First-principles data

Within rev-vdW-DF2, CH2CN adsorbed on Cu(111) is found to have a shortest bond from adsorbate C to surface Cu of 2.11 Å, a shortest bond from adsorbate N to surface Cu of 2.04 Å, a C-H bond length within the adsorbate of 1.09 Å, a C-C bond length within the adsorbate of 1.40 Å and a C-N bond length within the adsorbate of 1.19 Å.